{"compound": "bare TiN(100)", "system": "reaction C8H17S* + H2 → OctSH + H* at a full inhibitor layer of 1-octanethiol (bound by OctSH → C8H17S* + ½ H2; 5.6 per nm²), 1.78 nm² cell", "method": "rev-vdW-DF2//r2SCAN+rVV10", "remark": "r2SCAN+rVV10 missed its lab check on layers' densities and losses", "final-state energy with products adsorbed, relative to reactants at infinite separation [eV]": 1.01, "overall energy change of reaction from isolated reactants to isolated products [eV]": 2.30, "reaction energy between isolated reactants and isolated products, surface annealed [eV]": 2.03, "reaction energy for desorption of the gaseous product [eV]": 1.28}
{"compound": "amorphous HfO2 carrying chemisorbed O-Ru(C6H6)(chd·H)* (from Ru(C6H6)(chd) + O-H*, H added to chd), 6.7 OH per nm²", "system": "reaction Ru(C6H6)(chd·H)* + H2 → RuH(C6H6)* + chd·H2, supercell area of 1.19 nm²", "method": "ωB97M-V//r2SCAN+rVV10", "remark": "not checked against measurements; one patch of a glass that a learned potential made; other bonds change too", "final-state energy with products adsorbed, relative to reactants at infinite separation [eV]": 0.10, "overall energy change of reaction from isolated reactants to isolated products [eV]": 0.62, "reaction energy for desorption of the gaseous product [eV]": 0.52}
{"compound": "clean (110) facet of W", "system": "reaction Hf(MeCp)2Me2 → C14H19Hf* + H* (by C-H scission; Hf(MeCp)2Me2 = dimethylbis(methylcyclopentadienyl)hafnium) at a full inhibitor layer of bis(dimethylamino)dimethylsilane (bound by SiMe2(NMe2)2 → SiC4H12N* + C2H6N*; 1.3 per nm²), less one molecule per cell,, supercell area of 1.48 nm²", "method": "rev-vdW-DF2//r2SCAN+rVV10", "remark": "not checked against measurements", "final-state energy with products adsorbed, relative to reactants at infinite separation [eV]": -2.26}
{"compound": "bare Cu(111)", "system": "reaction Mn(iPr-amd)2 → Mn(iPr-amd)* + iPr-amd* (Mn(iPr-amd)2 = bis(N,N'-diisopropylacetamidinato)manganese), 1.48 nm² cell", "method": "r2SCAN+rVV10", "remark": "not checked against measurements", "final-state energy with products adsorbed, relative to reactants at infinite separation [eV]": -2.57}